First-principles data

Task: estimate the HSE06 on r2SCAN geometries result for an O atom (bonded to 3 Ga; 2.99 Å from the defect) at interstitial H (charge -1; as H on metal; nearest metals Ga at 1.6 Å, Zn at 2.7 Å, Ga at 3.1 Å, Ga at 3.2 Å and Zn at 3.3 Å) in amorphous mixed oxide of indium, gallium and zinc in the atomic proportions 1:4:1 (remark: such values missed their lab check; a learned potential made the glass; usually not the lowest form at this charge).
Answer: nuclear quadrupole coupling constant C_Q of ¹⁷O 5.10 MHz

Task: estimate the ωB97M-V/SMD//B3LYP-D4 result for neutral Ge–Si bond hydrolysis in GeH2F–SiH3 (SiGe cluster model) in water (3 further explicit waters, in pure water, an alternative to the lowest path found, associative path) (remark: this method missed its lab check; rough, as a constrained structure stands in for a saddle; ωB97M-V's barriers for Ge and SiGe are far above those from measured etch rates).
Answer: overall free-energy barrier ΔG‡ (25 °C, largest climb from the reactants or any earlier minimum) 168.4 kJ/mol

Task: estimate the ωB97X-D3(BJ) result for an intermediate in the gas-phase exchange of ligands between Ru(CH3)2Cl2 and Al(CH3)3 to give Ru(CH3)3Cl and Al(CH3)2Cl (triplet, with both the old and the new bonds).
Answer: aluminum–chlorine distance for the bond that the reaction forms 2.19 Å and Mayer bond order (MBO) of the Al–Cl bond created during the reaction 0.79

Q: What does optB88-vdW//rev-vdW-DF2 give for the reaction SiF2N(CH3)2* → N(CH3)2* + SiF2* on Mo/Si-terminated tetragonal MoSi2(110) (remark: not checked against measurements)?
A: The reaction energy for separately adsorbed reactants and products is 0.67 eV.

Task: estimate the rev-vdW-DF2 result for RuAl(110) slab with Al/Ru termination and an AlCl adsorbate layer (1.01 nm² cell).
Answer: Φ(θ = 9.9 nm⁻²) 5.43 eV, mean net charge per adsorbate from Bader analysis, coverage 9.9 per nm² 1.00 e, Φ(θ = 10.9 nm⁻²) 5.43 eV, mean net charge per adsorbate from Bader analysis, coverage 10.9 per nm² 0.97 e, Φ(θ = 11.8 nm⁻²) 4.70 eV and mean net charge per adsorbate from Bader analysis, coverage 11.8 per nm² 0.93 e

Task: estimate the HISS result for N on As's site with added H near the interface of Al2O3 on As-terminated In0.5Ga0.5As(001) (3.8 Å into the In0.5Ga0.5As from interface 1, the upper As-terminated (001) face of In0.5Ga0.5As against Al2O3) (remark: one site in one model; not checked against measurements).
Answer: dissociation energy for release of a free H atom, defect charge q = 0 in both initial and final states 2.76 eV, E_bind(H) (relative to the isolated atom, εF at the VBM of In0.5Ga0.5As, positive if exothermic) 3.60 eV and binding energy relative to an isolated H atom with the Fermi level at midgap of In0.5Ga0.5As (positive = bound) 3.18 eV

Task: estimate the LAK with a full core hole on r2SCAN geometries result for an O atom (neighbours Ga at 1.82 Å (which has 5 O), Ga at 1.89 Å (4 O), In at 2.09 Å (5 O)) in amorphous InGaZnO4 of low density (5.24 g/cm³) (defect-free, quenched sample 7, rearranged to a lower form, 1 eV broadening, energy scale calibrated to ZnO's measured peak) (remark: such values missed their lab check; a learned potential made the glass).
Answer: leading-edge position of the O K-edge XAS at σ_abs = 0.25 Mb 532.51 eV, centre of gravity of the oxygen K-edge X-ray absorption spectrum over 528–548 eV 538.89 eV, O K-edge NEXAFS peak position (1st of 2) 535.4 eV and O K-edge absorption peak energy (2nd of 2 peaks) 537.9 eV

Task: estimate the rev-vdW-DF2 result for Co(acac)2 adsorbed on Si-terminated CoSi2(111) precovered with 2.7 acac per nm² (1.49 nm² cell, acac: acetylacetonate) (remark: an adsorbed state may be short-lived; the search may have missed a lower arrangement of the layer).
Answer: longest C–C bond in the adsorbed species 1.51 Å, d_max(Co-O) within the adsorbate 1.85 Å and length of the C–O bond in the adsorbed state 1.29 Å

Q: What does r2SCAN give for a Ga atom (bonded to 4 O; 3.29 Å from the defect) at an O vacancy (charge 0; the missing O was bonded to 2 In and 2 Zn; nearest metals Zn at 1.6 Å, In at 1.9 Å, In at 2.4 Å, Zn at 2.6 Å and Ga at 3.3 Å) in amorphous mixed oxide of indium, gallium and zinc in the atomic proportions 1:1:2 (remark: not checked against measurements; a learned potential made the glass; with the core hole its sign may differ)?
A: The initial-state chemical shift of the Ga 1s binding energy from its mean in the defect-free film is -0.11 eV and the initial-state Ga 1s core-level binding energy shift relative to the same atom in the defect-free structure is -0.03 eV.

Task: estimate the rev-vdW-DF2 result for Ta in place of one Ni atom 2.0 Å below the ferromagnetic Ni(111) surface.
Answer: signed vertical distance of Ta above the clean slab's top atoms -1.87 Å, Ta displacement from the ideal lattice site 0.13 Å, shortest Ta–Ni distance 2.49 Å, Bader effective charge of Ta 1.25 e, change in the total magnetic moment of the slab -4.9 μ_B and greatest distance moved by a host atom 0.16 Å

Task: estimate the harmonic transition-state theory on r2SCAN+rVV10//rev-vdW-DF2 result for the reaction Pt(CH3)3(Cp)* + H* → Pt(CH3)2(Cp)* + CH4* on Si-terminated PtSi(011) (axes b < a < c) precovered with 2.5 H per nm² (1.58 nm² cell) (remark: the same calculation in rev-vdW-DF2 missed its lab check on clean surfaces' barriers; may be too fast, as any rise to the separated fragments isn't counted).
Answer: log₁₀(k1/s⁻¹), forward step, per site with θ = 1 for each adsorbed reactant, T = 200 °C 0.9, log₁₀(k1/s⁻¹), forward step, per site with θ = 1 for each adsorbed reactant, T = 300 °C 2.9 and log₁₀(k1/s⁻¹), forward step, per site with θ = 1 for each adsorbed reactant, T = 400 °C 4.3

Task: estimate the r2SCAN result for an excess carbon atom in a-Ru37Ta37N26 (in one cell, at the highest saddle of the easiest endless path, with nearby atoms Ru 1.83, Ru 1.88, Ru 2.02, Ru 2.11 Å away) (remark: a learned potential made the glass; no mode is imaginary here, as the unstable one also moves the host).
Answer: C vibrational frequency (frozen host, lowest of three modes) 241 1/cm, middle of the three C normal-mode frequencies in a rigid host 426 1/cm and ν_max of the three C modes (host fixed) 948 1/cm

Task: estimate the PBEsol result for HfO2 in the tetragonal P42/nmc structure with Y replacing 12.5% of the cations, charge-balanced by vacancies on 3.12% of the O sites (clamped to the polar phase's (001) plane at +2% biaxial strain, in its own lowest orientation, one quasi-random Hf28Y4O62 cell) (remark: not checked against measurements; the tetragonal cell is distorted, and is tetragonal only on average).
Answer: ε∞ (mean) 4.88

Task: estimate the DD-PBE0 on HSE06 geometries result for Hf on Al's site next to N on O's site in alpha-Al2O3 [R-3c] (charge +1, spin 1/2, about C1 symmetry, nucleus: O with 3 Al at 1.85 to 2.02 Å and 1 Hf at 1.97 Å, 4.06 Å from the atom with the most spin).
Answer: Fermi contact hyperfine coupling a_iso of ¹⁷O -4.99 MHz, axial component of the ¹⁷O hyperfine tensor, (A∥ − A_iso)/2 -2.67 MHz, CQ(¹⁷O) 2.20 MHz and spin-up minus spin-down electron count in the atom's Voronoi cell 0.013 electrons

Q: What does PBEsol on r2SCAN geometries give for interstitial Rh in TaC [Fm-3m] (remark: not checked against measurements)?
A: The solution energy of Rh relative to bulk Rh is 8.36 eV.

Task: estimate the HSE06 result for the Si_B-C_B associate in h-boron nitride (at the measured lattice, charge +1, spin 1/2, about C1 symmetry, nucleus: B with 3 N at 1.41 to 1.51 Å, 2.62 Å from the atom with the most spin).
Answer: nuclear quadrupole coupling constant of ¹¹B 3.52 MHz, EFG asymmetry (Vxx − Vyy)/Vzz 0.37, spin-up minus spin-down electron count in the atom's Voronoi cell 0.004 electrons and p-orbital spin population in the atom's PAW sphere 0.001 electrons

Q: What does rev-vdW-DF2 give for an ordered monolayer of the phosphonic acid C6H7O3P (R-PO(OH)2 → RPO3H* + H*, R = phenyl, H* on a surface anion) on bare wurtzite ZnO(10-10) (3.98 molecules per nm², 2 per cell) (remark: this kind of calculation missed its lab check; protons moved, so the layer isn't quite the equation's product)?
A: The monolayer thickness (top atom of the uncoated surface to top atom of the molecules, excluding H) is 6.8 Å.

Task: estimate the r2SCAN on HSE06 geometries result for the Zr_Si-F_O associate in low quartz (silicon(IV) oxide) (charge 0, spin 1/2, about C1 symmetry, nucleus: O with 2 Si at 1.61 to 1.62 Å, 3.68 Å from the atom with the most spin) (remark: this charge is never the stable one).
Answer: CQ(¹⁷O) -5.24 MHz and spin-up minus spin-down electron count in the atom's Voronoi cell 0.054 electrons

Task: estimate the r2SCAN molecular dynamics result for one impact of a neutral 25 eV Cl atom on bare Cu(111) slab (incident along the normal, aimed at a point 0.1 Å from the highest Cu atom, on a line that passes 0.10 Å from Cu at the top and 1.36 Å from Cu 2.1 Å below the top, slab at 0 K, at the moment of the greatest force on the projectile) (remark: one trajectory, not a mean).
Answer: projectile force F_proj 88.4 eV/Å, projectile distance to the closest copper atom 1.31 Å, projectile depth d below the host's uppermost atom (d < 0 above it) -1.23 Å and projectile's kinetic energy 3.72 eV

Task: estimate the r2SCAN+rVV10 result for a surface O atom (bonded to 2 La, and to Mo of the adsorbate; 1.0 Å above the adsorbate-free surface's top heavy atom) beside intact adsorbed MoF6 on clean h-La2O3(0001) surface (coverage 0.83 per nm²) (remark: partly dissociated, with a bond stretched by over 18%; at best metastable, as a reacted form is lower; a bond of the surface opens).
Answer: d_min(O–La) 2.62 Å, longest O–La bond length 2.70 Å and O–Mo bond length to the adsorbate 1.74 Å

Task: estimate the transition-state theory on HSE06-D3(BJ)//r2SCAN+rVV10 with a CCSD(T) cluster correction result for the etch step (*N)3SiF + HCl(g) → (*N)2SiClF + *NH (HCl breaking the Si-N back bond) on a-Si3N4 surface at coverages of 4.3 nm⁻² for NH2 and 4.3 nm⁻² for NH (at the Si that starts bonded to F at 1.61, N at 1.74, N at 1.74 and N at 1.75 Å, whose 1.74 Å bond breaks, 1.16 nm² cell) (remark: r2SCAN+rVV10 missed its lab check on barriers; a higher saddle may lie on the way; its edge-sharing tetrahedra may be unusually reactive; one patch of a glass that a learned potential made; one site of one small amorphous model; the saddle covers only a later part of the step; the surface is metastable, as it has a lower form).
Answer: log10(r/s⁻¹) for barrier crossing per vacant site from the gas at 1 Torr and 250 °C -13.0 and log10(r/s⁻¹) for barrier crossing per vacant site from the gas at 1 Torr and 600 °C -6.9

Task: estimate the PBEsol ΔSCF on r2SCAN+rVV10 geometries result for a C atom (bonded to 3 H and N; C-N 1.45 Å; one of 4 alike) of intact adsorbed ZrCp(NMe2)3 on Ir(111), with a quarter layer of O in fcc hollows (2×2) (coverage 0.98 per nm²) (remark: not checked against measurements; the hole is probably overscreened in this small cell; a charge-transfer final state, so the main line may lie higher).
Answer: C 1s binding energy plus the adsorbate-free surface's work function, minus the 1s binding energy of C bonded to 3 H and N in gas-phase ZrCp(NMe2)3 0.29 eV

Q: What does optB88-vdW//rev-vdW-DF2 give for SiH3Cl on NiSi(111) (Ni/Si termination) precovered by 1-dimethylamino-2-propoxide at 1.9 per nm² (1.54 nm² cell, dmap: 1-dimethylamino-2-propoxide) (remark: the same calculation in rev-vdW-DF2 missed its lab check on clean surfaces; the layer has a lower arrangement that the search missed; the clean surface's cell may differ in width; it binds differently on the clean surface)?
A: The adsorption energy relative to that on the clean surface (positive = destabilized) is -0.29 eV.

Task: estimate the ωB97M-V/C-PCM//B3LYP-D4 with no outer waters and a literature proton hydration energy result for the aqueous equilibrium [Au(SO4)(H2O)]⁻ ⇌ [Au(SO4)(OH)]²⁻ + H⁺ (ligand, in any protonation state: sulfate) (remark: the same calculation in ωB97M-V/SMD missed its lab check).
Answer: pKa value at 25 °C 4.1

Q: What does r2SCAN+rVV10//rev-vdW-DF2 give for the reaction CH3CH2OH* → CH3CHOH* + H* on Ru(0001) precovered with 2.9 TMM per nm² (1.02 nm² cell, tmm: trimethylenemethane) (remark: the same calculation in rev-vdW-DF2 missed its lab check on clean surfaces' barriers)?
A: The Ea from the adsorbed reactant is 1.13 eV, the ETS − E(separately adsorbed products) is 0.90 eV and the transition-state level on the energy profile, with the gas-phase reactant as zero is 0.76 eV.

Task: estimate the r2SCAN result for an In atom (bonded to 5 O; 3.23 Å from the defect) at interstitial H (charge -1; as a hydroxyl; nearest metals In at 2.6 Å, In at 2.7 Å, Ga at 2.7 Å, In at 2.8 Å and In at 3.0 Å) in amorphous mixed oxide of indium, gallium and zinc in the atomic proportions 2:1:2 (remark: not checked against measurements; a learned potential made the glass; it may ionize in a larger cell; metals trap two of the electrons, and in HSE06 such forms are almost never as stable as charge +1; includes a lasting rearrangement of the glass; without the cell's charged background, about 0.2 eV higher per unit of positive charge; with the core hole its sign may differ).
Answer: initial-state chemical shift of the In 1s binding energy from its mean in the defect-free film 0.16 eV and initial-state In 1s core-level binding energy shift relative to the same atom in the defect-free structure 0.31 eV

Task: estimate the r2SCAN on HSE06 geometries result for the Cl_O-Ca_Ga associate in beta-gallium sesquioxide [#12] (charge +2, spin 1, on the Ga site with 4 O at a mean 1.84 Å and the O site with 3 Ga at a mean 1.91 Å, about C1 symmetry, nucleus: O with 2 Ga at 1.85 to 1.90 Å and 1 Ca at 2.15 Å, 3.83 Å from the atom with the most spin) (remark: in a test radical the isotropic part was over 25% off the all-electron value).
Answer: Fermi contact hyperfine coupling a_iso of ¹⁷O -49.8 MHz and axial component of the ¹⁷O hyperfine tensor, (A∥ − A_iso)/2 -35.2 MHz

Q: What does PBEsol give for Hf0.5Zr0.5O2 (polar orthorhombic Pca2₁) doped with Sr on 3.12% of the cation sublattice and charge-balanced by vacancies on 1.56% of O sites (clamped to the polar phase's (001) plane at -3% biaxial strain, in its own lowest orientation, one quasi-random Zr16Hf15SrO63 cell) (remark: not checked against measurements)?
A: The short lattice constant of the pseudocubic cell is 4.889 Å, the intermediate pseudocubic lattice constant is 5.095 Å and the longest cell edge in the pseudocubic setting is 5.312 Å.

Q: What does HSE06 (relaxed in HSE06) give for F interstitial in 1:3:2 (In:Ga:Zn) amorphous In-Ga-Zn oxide (remark: a learned potential made the glass; not checked against measurements; a lower hop is often missed; one hop doesn't show how mobile it is)?
A: The site-to-site standard deviation of the lowest single-hop migration barrier of F in charge state -1 is 0.32 eV.

Q: What does PBEsol on HSE06 geometries give for the Vac_C-Si_C associate in cubic diamond (carbon) (charge +1, spin 1/2, about C2h symmetry, nucleus: Si with 6 C at 1.98 to 2.00 Å, part of the defect, 1.98 Å from the atom with the most spin)?
A: The spin-up minus spin-down electron count in the atom's Voronoi cell is 0.031 electrons.

Task: estimate the optB88-vdW//rev-vdW-DF2 result for the reaction H2* → 2 H* on Si-terminated NiSi2(111) precovered with 9.5 Cl per nm² (1.15 nm² cell) (remark: the same calculation in rev-vdW-DF2 missed its lab check on clean surfaces' barriers; the surface itself rearranges; DFT didn't follow the whole path).
Answer: Ea from the adsorbed reactant 1.10 eV, ETS − E(separately adsorbed products) 1.24 eV, transition-state level on the energy profile, with the gas-phase reactant as zero 1.03 eV and ETS(covered) − ETS(clean), both relative to the gas phase 0.26 eV

Task: estimate the harmonic transition-state theory on rev-vdW-DF2 result for the reaction Sc(acac)3* + H* → Sc(acac)2* + Hacac* on Sc/Si-terminated ScSi(010) (axes c < a < b) (Hacac: acetylacetone (enol), acac: acetylacetonate) (remark: this method missed its lab check on barriers).
Answer: log₁₀(k1/s⁻¹), forward step, per site with θ = 1 for each adsorbed reactant, T = 200 °C -14.8, log₁₀(k1/s⁻¹), forward step, per site with θ = 1 for each adsorbed reactant, T = 300 °C -9.9, log₁₀(k1/s⁻¹), forward step, per site with θ = 1 for each adsorbed reactant, T = 400 °C -6.4 and log10 of the reverse rate coefficient in s⁻¹ per surface site at 300 °C, for unit coverages of the reacting species -8.8